Sc3GaO (space group Pmmm) / DFT (r2SCAN) / near-Fermi-level density of states (DOS, window half-width ≈ 0.4 eV) 0.513 states/eV per atom / VRH shear modulus G 35.32 GPa / polycrystalline Young's modulus (Hill) 94.70 GPa / Poisson's ratio from the Hill-averaged bulk and shear moduli 0.341 / polycrystalline P-wave velocity 5.787 km/s / speed of sound (shear waves, polycrystal) 2.845 km/s
Ti-Co-Ga compound Ti3Co2Ga3 (space group P-62m), (10-10) surface plane, 17.1 Å thick layer / r2SCAN+rVV10 / work function 4.16 eV
calcium zinc fluoride CaZn3F8 (space group Cm), neutral missing F atom (VF) (site 5 of 8), supercell size: 36 atoms, reference: pure elements / DFT (LDA) (remark: doubtful: it includes the strain energy of another functional's geometry) / ΔE_f 5.49 eV
ordered InP0.25As0.75 (space group Cm), (010) surface plane, 8.5 Å thick layer / hybrid DFT (HSE06) / computed minimum vertical band gap 1.586 eV
Al4GaAs2Sb3 (space group I-4m2), (100) surface plane, 4.2 Å thick layer / DFT (LDA) (remark: doubtful: it includes the strain energy of another functional's geometry) / surface energy 0.62 J/m2
Ti-W-Mo-Al compound TiWMoAl9 (space group Fmm2), neutral missing Al atom (VAl) (next to 8 Al, 2 Mo and 2 W), supercell size: 36 atoms, reference: pure elements / hybrid DFT (HSE06) (remark: doubtful: it includes the strain energy of another functional's geometry) / ΔE_f 0.97 eV
Zr6N2O (space group Pnnm), neutral B at an interstitial site (B_i), supercell size: 36 atoms, reference: pure elements / SevenNet-0 (machine-learned potential) / ΔE_f -0.60 eV
nickel platinum germanide NiPt3Ge2 (space group Pmc21) / DFT (r2SCAN) / near-Fermi-level density of states (DOS, window half-width ≈ 0.4 eV) 0.334 states/eV per atom / VRH shear modulus G 36.00 GPa / polycrystalline Young's modulus (Hill) 101.0 GPa / Poisson's ratio from the Hill-averaged bulk and shear moduli 0.403 / polycrystalline P-wave velocity 3.894 km/s / speed of sound (shear waves, polycrystal) 1.573 km/s
Pd4CoCu3O8 (space group R-3m) / DFT (r2SCAN) / ρ_calc 7.686 g/cm^3 / average nearest-neighbor distance 1.937 Å / unit-cell edge length a 5.787 Å / c-axis lattice parameter 17.95 Å / average distance between Co and its 6 nearest neighbours 1.898 Å / average distance between Cu and its 6 nearest neighbours 1.977 Å
Mn-Ga compound MnGa4 (space group R-3m), Ge incorporated on the Mn sublattice (GeMn), substitution level 1/6 / HISS / near-Fermi-level density of states (DOS, window half-width ≈ 0.4 eV) 0.282 states/eV per atom / spin polarization near E_F 1.86 % / total magnetic moment per cell 2.301 μ_B / largest atomic spin magnetic moment 3.260 μ_B
vanadium molybdenum carbide VMoC (space group P3m1), (11-20) surface plane, 5.9 Å thick layer / hybrid DFT (HSE06) / work function 3.86 eV
La-Y-Ir-Ga compound LaYIrGa (space group Amm2), (010) surface plane, 4.2 Å thick layer / HISS / work function 2.16 eV